Computed values

Formula	Symmetry	Method	ρ [g cm⁻³]	E$_{compound}$ − E$_{competing}$ phases [meV atom⁻¹]	E$_{coh}$ per atom [eV atom⁻¹]
Li$_4$AgF$_5$ (lithium silver fluoride)	No. 12	r²SCAN	3.92	50	4.07
Si2HI	P3m1	r²SCAN+rVV10	3.28	95	3.40